Simulation summary

r2SCAN+D4 gives AgRh(CO₃)₂ (R3̄) a formation energy of -1.13 eV/atom.